| crystal | space group | system | theory | remark | result |
|---|---|---|---|---|---|
| a free-standing (110) film of 6 cation layers cut from tetragonal (P42/nmc) ZrO2 | - | indexed on a 3.6 × 3.6 × 5.2 Å cell, with 1 H2O taken up on each face per 26 Å² cell | LDA on r2SCAN+rVV10 geometries | the same calculation in r2SCAN+rVV10 missed its lab check; the bare film is only metastable; it may have no barrier to the lower form; only metastable | energy change from the bare film (per H2O taken up, negative if favorable) -2.373 eV |
| amorphous HfO₂ on an amorphous InGa₃Zn₂O₈ substrate | - | Ga vacancy with added 3 H (charge 0; 2.5 Å into the amorphous InGa3Zn2O8 from the interface; nearest its centre are H at 1.0 Å, O at 1.2 Å and H at 1.4 Å) in a stack | PBEsol on HSE06 geometries | atoms' shifts narrowly missed their lab check; one small model of the interface | initial-state In 3d binding-energy shift caused by the defect (one atom 3.7 Å from the defect's centre) 0.08 eV; initial-state O 1s binding-energy shift caused by the defect (one atom 3.7 Å from the defect's centre) -0.06 eV; initial-state O 1s binding-energy shift caused by the defect (one atom 3.8 Å from the defect's centre) -0.05 eV; initial-state Ga 2p binding-energy shift caused by the defect (one atom 3.8 Å from the defect's centre) -0.02 eV; initial-state Zn 2p binding-energy shift caused by the defect (one atom 3.8 Å from the defect's centre, the lower in value of 2 sorts there) -0.39 eV; initial-state Zn 2p binding-energy shift caused by the defect (one atom 3.8 Å from the defect's centre, the higher in value of 2 sorts there) 0.14 eV |
| OH adsorbed on Si(111), with one OH on each top Si atom | - | not dissociated, surface concentration 0.87E14 cm-2 | r2SCAN+rVV10 | an idealized termination; a bond of the surface opens | shortest bond from adsorbate O to surface Si 1.67 Å; shortest hydrogen bond (O-H···O, from the adsorbate's H to the acceptor) 1.77 Å; largest change in O-H bond length on adsorption 0.005 Å |
| ordered Ga₀.₂₅Al₀.₇₅P | P4̄3m, #215 | Nb_Al, alloy with an ordered atomic arrangement | HSE06 | - | zero phonon line (electron capture at charge +1) 1.37 eV; relaxation energy (electron capture at charge +1) 0.17 eV; mean phonon energy (electron capture at charge +1) 45 meV; lower bound on the Huang Rhys factor (electron capture at charge +1) 3.7; classical barrier to nonradiative capture (electron capture at charge +1) 2.18 eV; emission peak if radiative (electron capture at charge +1) 1.20 eV |
| ordered Mg₀.₇₅Cd₀.₂₅Te | P4̄3m, #215 | Ag_Mg, alloy with an ordered atomic arrangement | r2SCAN+rVV10 | the spin is unsure | unpaired electrons (charge 0) 1; unpaired electrons (charge -1) 0.0 |
| 4H-carborundum | - | interstitial fluorine atom paired with substitutional vanadium on the silicon site, 4H polytype, charge -2, spin 1, on the hexagonal site of Si, about Cs symmetry, nucleus: Si with 4 C at 1.81 to 1.91 Å, 3.1 Å from the atom with the most spin, mean of 2 alike | HSE06 | - | net spin on the atom (in its Voronoi cell) 0.005 electrons; net s spin on the atom (in its PAW sphere) 0.002 electrons; net p spin on the atom (in its PAW sphere) 0.003 electrons; net d spin on the atom (in its PAW sphere) -0.001 electrons |
| interstitial O near the interface of amorphous Al2O3 on amorphous In3GaZn2O8 | - | 2.2 Å into the amorphous Al2O3 from interface 1, bonded to 1 Al + 1 In + 1 O at charge +2, bonded to 2 Al + 1 In at charge -2 | TASK | one site in one model; not converged with the cell's size; the same calculation in HSE06 missed its lab check | effective correlation energy U (charge 0) 0.90 eV |
| amorphous In-Zn-O with In:Zn = 1:3 | - | H atom (of a hydroxyl; nearest O at 1.015 and 1.53 Å; its O has Zn at 2.04 Å (which has 4 O), Zn at 2.14 Å (5 O), In at 2.21 Å (6 O)) at interstitial H (charge -1; as a hydroxyl; nearest metals Zn at 2.3 Å, Zn at 2.5 Å, Zn at 2.7 Å, In at 2.7 Å and In at 2.7 Å) | LAK on r2SCAN geometries | such values missed their lab check, which had only other elements; a learned potential made the glass; it may ionize in a larger cell; metals trap two of the electrons, and in HSE06 such forms are almost never as stable as charge +1 | quadrupole coupling C_Q of ²H 0.156 MHz; field-gradient asymmetry η 0.04 |